Relaxed structures from a DFT study of the aqueous cleavage of the Si-N bond of Si(OSiH3)(NH2)2-NHSiH3 (a cluster model of silicon oxynitride) by water (helped by NH3); 3 further explicit waters

They can include metastable forms and fragments. Learned potentials proposed many of the starting structures.

The reactants' complex (22 H, 4 N, 5 O and 3 Si atoms, singlet), relaxed in B3LYP-D4 in a continuum of water:
34
pbc="F F F"
N -0.796 1.575 0.639
Si -0.037 0.189 1.331
N 1.507 0.74 1.867
O -0.945 -0.479 2.536
Si -1.109 -0.817 4.133
N 0.101 -1.091 0.209
Si -0.402 -2.731 0.447
O 2.09 -0.719 -2.128
N -2.067 -0.355 -2.304
O 2.905 1.464 -0.542
O 0.61 2.649 -1.616
O 0.112 0.671 -3.526
H -1.74 1.43 0.277
H -0.804 2.418 1.216
H 2.094 0.057 2.346
H 1.535 1.617 2.391
H -1.985 0.194 4.774
H 0.216 -0.807 4.801
H -1.724 -2.158 4.27
H 0.727 -0.944 -0.594
H 0.043 -3.508 -0.737
H -1.879 -2.843 0.563
H 0.182 -3.347 1.667
H 1.44 -0.265 -2.708
H 2.472 0.006 -1.584
H -1.692 -0.576 -1.378
H -2.464 -1.218 -2.681
H -2.845 0.294 -2.166
H 2.498 1.2 0.321
H 2.191 1.995 -0.967
H 0.436 2.031 -2.362
H 0.094 2.269 -0.86
H -0.752 0.284 -3.158
H -0.014 0.777 -4.48

The products' complex (22 H, 4 N, 5 O and 3 Si atoms, singlet), relaxed in B3LYP-D4 in a continuum of water:
34
pbc="F F F"
N 0.032 0.018 1.552
Si 0.594 0.685 -0.276
N 1.286 1.245 -2.053
O 0.962 -0.895 -0.675
Si 2.082 -2.073 -0.544
N -2.57 -1.258 -0.444
Si -1.847 -2.753 -0.882
O -1.925 1.237 -2.991
N 2.231 1.86 3.079
O -2.621 2.038 1.178
O 1.808 1.587 0.391
O -0.882 1.213 -0.589
H 0.772 -0.439 2.093
H -0.721 -0.667 1.445
H 0.756 0.807 -2.811
H 1.202 2.257 -2.184
H 3.427 -1.559 -0.915
H 1.723 -3.184 -1.455
H 2.146 -2.587 0.849
H -2.03 -0.386 -0.501
H -1.204 -2.611 -2.211
H -0.817 -3.288 0.056
H -2.92 -3.78 -0.958
H -0.345 0.769 2.136
H -1.518 1.226 -2.067
H 2.495 0.991 3.551
H 1.427 2.234 3.589
H 3.001 2.517 3.23
H -3.128 1.254 1.431
H 2.272 1.008 -2.198
H 1.922 1.654 1.388
H -3.238 -1.229 0.325
H -1.946 1.702 0.506
H -2.424 0.409 -3.045

An intermediate (22 H, 4 N, 5 O and 3 Si atoms, singlet), relaxed in B3LYP-D4 in a continuum of water:
34
pbc="F F F"
N -0.26 -1.836 1.723
Si 0.598 -0.461 0.451
N 1.166 -1.835 -0.476
O 1.297 0.721 -0.602
Si 1.786 1.044 -2.113
N 1.438 0.2 1.821
Si 2.531 1.531 1.728
O -2.385 0.873 2.409
N -1.617 2.116 -1.383
O -0.823 -2.427 -2.446
O -2.917 -1.712 -0.637
O -0.998 0.018 0.196
H -0.9 -2.461 1.225
H 0.42 -2.431 2.204
H -3.65 -1.176 -0.972
H 1.232 -2.749 -0.032
H 0.686 0.89 -3.103
H 2.28 2.444 -2.177
H 2.894 0.139 -2.529
H -1.644 -2.232 -1.949
H 3.714 1.294 0.859
H 3.047 1.746 3.111
H 1.909 2.81 1.297
H -0.818 -1.376 2.447
H -1.75 1.394 2.922
H -2.586 2.395 -1.214
H -1.54 1.911 -2.382
H -1.04 2.943 -1.209
H -0.109 -2.212 -1.791
H 2.009 -1.689 -1.029
H -2.258 -1.058 -0.289
H 1.313 -0.204 2.746
H -1.148 0.81 -0.422
H -1.875 0.577 1.616

An intermediate (22 H, 4 N, 5 O and 3 Si atoms, singlet), relaxed in B3LYP-D4 in a continuum of water:
34
pbc="F F F"
N -1.515 1.261 0.651
Si -0.003 0.375 0.569
N 1.505 1.063 1.155
O -0.297 -0.591 1.974
Si -0.636 -0.66 3.554
N 0.076 -1.048 -0.427
Si -0.074 -2.656 0.165
O 2.659 0.708 -2.279
N -1.561 1.179 -2.895
O 3.573 -0.4 0.049
O -3.48 -0.201 -0.714
O 0.34 1.46 -1.081
H -1.551 2.178 0.21
H -1.944 1.324 1.573
H 1.635 1.041 2.166
H 1.756 1.989 0.814
H -1.893 0.073 3.875
H 0.456 -0.061 4.373
H -0.803 -2.078 3.964
H 0.256 -0.952 -1.423
H -1.397 -2.974 0.767
H 0.968 -3.056 1.148
H 0.084 -3.556 -1.015
H 3.098 0.271 -1.505
H 3.247 1.437 -2.528
H -2.346 0.71 -2.432
H -1.281 0.592 -3.685
H -1.918 2.054 -3.288
H 3.343 -1.34 0.092
H 2.818 0.075 0.516
H -2.763 0.291 -0.221
H -3.152 -1.11 -0.775
H -0.395 1.366 -1.809
H 1.195 1.236 -1.536

An intermediate (22 H, 4 N, 5 O and 3 Si atoms, singlet), relaxed in B3LYP-D4 in a continuum of water:
34
pbc="F F F"
N 0.335 -1.245 0.17
Si -0.314 0.367 -0.182
N -1.936 0.518 -0.876
O 0.425 0.343 -1.807
Si 0.334 -0.33 -3.271
N 0.689 1.758 0.172
Si 1.773 2.487 -0.944
O -2.767 -1.75 1.799
N 2.645 -0.638 1.603
O -1.012 0.362 1.51
O -2.896 -2.074 -1.043
O 0.812 0.431 3.487
H 0.543 -1.832 -0.635
H -0.17 -1.8 0.858
H -2.666 0.903 -0.278
H -1.998 0.961 -1.792
H 1.478 0.124 -4.106
H 0.381 -1.821 -3.205
H -0.923 0.037 -3.987
H 0.636 2.173 1.099
H 1.148 3.057 -2.168
H 2.908 1.628 -1.38
H 2.392 3.644 -0.226
H 3.203 -1.449 1.884
H 0.528 -0.177 4.185
H 1.832 -0.932 0.956
H 3.25 0.045 1.137
H -2.149 -0.979 1.75
H -1.526 1.16 1.7
H -2.906 -1.982 0.857
H -3.784 -2.032 -1.427
H -2.558 -1.126 -1.062
H 2.193 -0.206 2.437
H 0.103 0.376 2.785

An intermediate (22 H, 4 N, 5 O and 3 Si atoms, singlet), relaxed in B3LYP-D4 in a continuum of water:
34
pbc="F F F"
N 2.007 -0.429 0.003
Si 0.216 0.346 -0.207
N 0.912 1.913 -0.249
O -0.238 -0.33 1.246
Si -0.327 -0.199 2.867
N -1.58 1.154 -0.389
Si -2.93 0.015 -0.683
O 1.451 -2.425 -2.368
N -2.15 2.738 1.97
O -0.129 -0.589 -1.515
O 3.335 -0.668 -2.711
O 1.641 -3.426 0.018
H 2.522 -0.017 0.786
H 1.942 -1.442 0.189
H 0.382 2.772 -0.351
H 1.911 2.089 -0.203
H -1.746 -0.215 3.302
H 0.373 -1.349 3.494
H 0.307 1.059 3.338
H -1.552 1.829 -1.162
H -3.055 -0.211 -2.136
H -4.167 0.658 -0.175
H -2.699 -1.242 0.05
H 1.086 -2.929 -3.109
H 2.996 0.019 -3.302
H -1.308 3.084 2.438
H -2.704 2.259 2.683
H -2.687 3.562 1.692
H 2.593 -0.328 -0.84
H -1.778 1.731 0.474
H 0.499 -1.325 -1.859
H 2.608 -1.378 -2.683
H 0.743 -3.587 0.342
H 1.526 -3.137 -0.951

An intermediate (22 H, 4 N, 5 O and 3 Si atoms, singlet), relaxed in B3LYP-D4 in a continuum of water:
34
pbc="F F F"
N 0.571 2.325 1.337
Si 0.453 0.525 0.439
N 1.958 0.871 -0.31
O 0.48 -0.179 1.967
Si -0.606 -0.646 3.101
N 0.508 -1.315 -0.371
Si 1.547 -2.544 0.396
O -2.625 -1.182 -0.545
N 1.039 -1.049 -3.224
O -1.01 0.845 -0.154
O -2.782 2.317 1.124
O -1.147 1.743 -2.643
H 1.392 2.432 1.94
H -0.251 2.491 1.924
H 2.392 0.279 -1.01
H 2.436 1.763 -0.232
H 0.137 -1.23 4.242
H -1.397 0.519 3.578
H -1.544 -1.66 2.559
H -0.47 -1.638 -0.356
H 2.825 -1.925 0.799
H 0.834 -3.106 1.562
H 1.809 -3.623 -0.587
H -2.772 -1.236 -1.5
H -2.039 -0.371 -0.418
H 1.698 -1.726 -3.614
H 0.16 -1.168 -3.733
H 1.393 -0.121 -3.468
H 0.592 3.092 0.659
H 0.725 -1.221 -1.399
H -2.889 1.89 1.986
H -2.098 1.754 0.646
H -1.068 1.402 -1.702
H -0.247 1.695 -2.995

An intermediate (22 H, 4 N, 5 O and 3 Si atoms, singlet), relaxed in B3LYP-D4 in a continuum of water:
34
pbc="F F F"
N 0.025 -2.233 1.327
Si 0.681 -0.407 0.391
N 1.405 -1.481 -0.814
O 1.413 1.012 -0.348
Si 0.85 2.298 -1.16
N 1.487 -0.066 1.902
Si 2.462 1.323 2.183
O -1.768 1.895 1.829
N -2.073 -0.023 -2.096
O -0.096 -1.778 -3.122
O -3.005 -1.317 1.108
O -0.89 -0.01 0.217
H -0.546 -2.785 0.683
H 0.778 -2.844 1.655
H -2.18 -0.833 0.794
H 1.598 -2.446 -0.55
H -0.107 3.119 -0.369
H 1.998 3.173 -1.521
H 0.165 1.91 -2.425
H 0.451 -1.663 -2.284
H 3.709 1.384 1.375
H 2.887 1.26 3.613
H 1.762 2.625 2.009
H -0.569 -2.031 2.133
H -1.301 2.707 1.586
H -3.006 -0.436 -2.016
H -1.466 -0.634 -2.68
H -2.153 0.902 -2.528
H 0.475 -1.464 -3.839
H 2.25 -1.095 -1.235
H -3.609 -0.614 1.387
H 1.365 -0.684 2.7
H -1.589 0.039 -1.109
H -1.402 1.198 1.204
